First-principles data

Crystal & Symmetry & Functional & Result \\
\hline
Li$_2$CaNpCl$_8$ & P$\bar{1}$, triclinic & r2SCAN+rVV10 & Np-projected spin moment magnitude from a calculation with spin-orbit coupling 2.71 Bohr magnetons; spin contribution to the total magnetic moment with SOC 2.87 μB per formula unit \\
CrAu$_3$ & P6$_3$/mmc, hexagonal & DFT-r2SCAN & Cr-projected spin moment magnitude from a calculation with spin-orbit coupling 3.84 Bohr magnetons \\
Am2AuP2O & C2/m & DFT-r2SCAN & Am-projected spin moment magnitude from a calculation with spin-orbit coupling 5.36 Bohr magnetons; P-projected spin moment magnitude from a calculation with spin-orbit coupling 0.11 Bohr magnetons; spin contribution to the total magnetic moment with SOC 11.92 μB per formula unit \\
RhIr$_2$Pt$_6$ & Fmmm, orthorhombic & DFT-r2SCAN & Rh-projected spin moment magnitude from a calculation with spin-orbit coupling 0.62 Bohr magnetons; Ir-projected spin moment magnitude from a calculation with spin-orbit coupling 0.40 Bohr magnetons; Pt-projected spin moment magnitude from a calculation with spin-orbit coupling 0.20 Bohr magnetons; spin contribution to the total magnetic moment with SOC 2.53 μB per formula unit \\
Zr$_2$CoPt$_9$ & P4/mmm, tetragonal & DFT-r2SCAN & Co-projected spin moment magnitude from a calculation with spin-orbit coupling 2.41 Bohr magnetons \\
MnPt$_3$ & I4/mmm, tetragonal & DFT-r2SCAN & Mn-projected spin moment magnitude from a calculation with spin-orbit coupling 4.07 Bohr magnetons \\
Tl$_3$CeSb$_2$Te$_6$ & C2/m, monoclinic & r2SCAN+rVV10 & Ce-projected spin moment magnitude from a calculation with spin-orbit coupling 1.04 Bohr magnetons \\
MgMnSnS$_4$ & Imma, orthorhombic & DFT-r2SCAN & Mn-projected spin moment magnitude from a calculation with spin-orbit coupling 4.33 Bohr magnetons \\